Computed values

Q: What does ωB97M-V//ωB97X-D3(BJ) give for the gas-phase dissociation Ru(allyl)Cl(CO)2⁺ → Ru(allyl)Cl(CO)⁺ + CO (remark: not checked against measurements)?
A: The dissociation energy at 0 K is 1.11 eV.

Task: estimate the ωB97M-V//ωB97X-D3(BJ) result for the gas-phase dissociation AlH(NHtBu)⁺ → AlH + NHtBu⁺ (rearranged) (remark: not checked against measurements).
Answer: dissociation energy at 0 K 1.51 eV

Task: estimate the ωB97M-V//ωB97X-D3(BJ) result for the removal of one neutral iodine atom from a free, rearranged CF2ICF2I⁺ ion to leave CF2ICF2⁺ (parent molecule: tetrafluoro-1,2-diiodoethane) (remark: not checked against measurements).
Answer: dissociation energy at 0 K 1.04 eV

Q: What does ωB97M-V//ωB97X-D3(BJ) give for the gas-phase dissociation AsMe2(NHMe)⁺ → AsMe2⁺ + NHMe (remark: not checked against measurements)?
A: The dissociation energy at 0 K is 2.85 eV.

Q: What does ωB97M-V//ωB97X-D3(BJ) give for the gas-phase fragmentation Ru(CO)⁺ → CO⁺ + Ru (remark: not checked against measurements; an atom's spin-orbit lowering may be too small)?
A: The dissociation energy at 0 K is 8.72 eV.

Q: What does ωB97M-V//ωB97X-D3(BJ) give for the Co(CO)(NO)(PH3) + CO⁺ product channel in the gas-phase dissociation of Co(CO)2(NO)(PH3)⁺ (remark: not checked against measurements; spin-contaminated)?
A: The dissociation energy at 0 K is 8.39 eV.

Q: What does ωB97M-V//ωB97X-D3(BJ) give for the gas-phase dissociation PbOCl2⁻ → PbCl2⁻ + O (remark: not checked against measurements)?
A: The dissociation energy at 0 K is 3.11 eV.

Q: What does ωB97M-V//ωB97X-D3(BJ) give for the gas-phase unimolecular decomposition of the YBr3 cation to YBr2 + Br⁺ (remark: not checked against measurements)?
A: The dissociation energy at 0 K is 6.45 eV.

Q: What does ωB97M-V//ωB97X-D3(BJ) give for the gas-phase dissociation SnMe(OH)2⁻ → SnMe(OH)⁻ + OH (remark: not checked against measurements)?
A: The dissociation energy at 0 K is 4.10 eV.

Task: estimate the ωB97M-V//ωB97X-D3(BJ) result for the gas-phase dissociation GaO(OH)⁺ → GaO + OH⁺ (remark: not checked against measurements).
Answer: dissociation energy at 0 K 6.78 eV

Q: What does ωB97M-V//ωB97X-D3(BJ) give for the dissociation of InHBr2⁻ into InHBr and Br⁻ in the gas phase (remark: not checked against measurements)?
A: The dissociation energy at 0 K is 1.89 eV.

Task: estimate the ωB97M-V//ωB97X-D3(BJ) result for the gas-phase dissociation TaCl5(thf)⁻ → TaCl5⁻ + THF (thf: tetrahydrofuran) (remark: not checked against measurements).
Answer: dissociation energy at 0 K 0.79 eV

Q: What does ωB97M-V//ωB97X-D3(BJ) give for the gas-phase dissociation InCl2(dmae)⁻ → InCl2⁻ + dmae (dmae: 2-dimethylaminoethoxo) (remark: not checked against measurements)?
A: The dissociation energy at 0 K is 1.94 eV.

Q: What does ωB97M-V//ωB97X-D3(BJ) give for the gas-phase dissociation Si(OH)(OtBu)3⁺ → Si(OtBu)3 + OH⁺ (remark: not checked against measurements)?
A: The dissociation energy at 0 K is 9.97 eV.

Q: What does ωB97M-V//ωB97X-D3(BJ) give for the gas-phase dissociation GeCl2(OEt)⁺ → GeCl(OEt)⁺ + Cl (remark: not checked against measurements)?
A: The dissociation energy at 0 K is 3.44 eV.

Q: What does ωB97M-V//ωB97X-D3(BJ) give for the gas-phase dissociation CH2I⁺ → CHI⁺ + H (remark: not checked against measurements)?
A: The dissociation energy at 0 K is 4.70 eV.